| compound | case | functional | remark | total spin moment in charge state 0 [μ_B] | d(O–Ga), shortest bond of the O atom, q = 0 [angstrom] | intrinsic atomic orbital (IAO) partial charge of O in charge state 0 [e] |
|---|---|---|---|---|---|---|
| O substituted for the threefold-coordinated N of a dangling bond backed by three Ga, near the HfO₂/GaN(0001) interface | 1.3 Å into the GaN from its (000-1) nitrogen-face interface with HfO₂ (interface 2) | hybrid DFT (HSE06) | one site in one model | 0.00 | 1.916 | -0.75 |